First-principles data

According to PET-OMat-S (machine-learned potential), SrCu4Ga4 in I4/m has a lowest optical phonon frequency at Γ (imaginary shown as negative) of 42.45 cm^-1.
At the PET-OMat-S (machine-learned potential) level, the TiAu2Al (110) surface in P4/mmm (8.6 Å thick film) shows a specific surface energy of 1.08 J/m^2.
According to r2SCAN+rVV10, a neutral Pd-site vacancy in PdSnSe3 in C2/m (periodic cell with 30 atoms) has a net magnetic moment of the simulation cell (spin only) of 2 μB and a maximum atom-resolved spin moment of 0.286 μB.
According to r²SCAN, the Ba4CaZn (101) surface in P4/mmm (8.0 Å thick film) has a density of states N(E) averaged over approximately EF ± 0.2 eV of 1.841 states/eV per atom.